[DFT (HSE06)] TlFeO₃ (Pnma, orthorhombic), start: HSE06: E_g (HSE06 starting point for G₀W₀) = 1.51 eV
[DFT (HSE06)] Fe9O10 (P-1): E_g (HSE06 starting point for G₀W₀) = 1.72 eV